Simulation summary

EuInN [P4/nmm, no. 129] was studied in r2SCAN, where its net magnetic moment μ equals 2.23 μ_B/atom. Within r2SCAN, RaFeIO6 [P312] is found to have a net magnetic moment μ of 0.00 μ_B/atom. Within r2SCAN, Sc2FeSi2 [C2/m, no. 12] is found to have a net magnetic moment μ of 0.00 μ_B/atom. FrFeBr4 [P21/c, no. 14] was studied in r²SCAN+U+rVV10, where its net magnetic moment μ equals 0.00 μ_B/atom. NH4Fe(SO4)2·2H2O [P1, no. 1] was studied in r²SCAN+U+rVV10, where its net magnetic moment μ equals 0.23 μ_B/atom. Within r²SCAN+U, K2Co3(P2O7)2·2H2O [P21/c, no. 14] is found to have a net magnetic moment μ of 0.00 μ_B/atom. BiCu6O8Br [Fm-3m, no. 225] was studied in r2SCAN, where its net magnetic moment μ equals 0.00 μ_B/atom. NbFePd6 [P4/mmm, no. 123] was studied in r2SCAN, where its net magnetic moment μ equals 0.00 μ_B/atom. Within r2SCAN, ScZrCo [Cmc21] is found to have a net magnetic moment μ of 0.00 μ_B/atom. K2Pu(BO3)2 [R-3m, no. 166] was studied in r2SCAN, where its net magnetic moment μ equals 0.36 μ_B/atom. CaCo4B4 [P42/n, no. 86] was studied in r2SCAN, where its net magnetic moment μ equals 0.10 μ_B/atom. Within r2SCAN, CaLa6Mg [C2/m] is found to have a net magnetic moment μ of 0.00 μ_B/atom.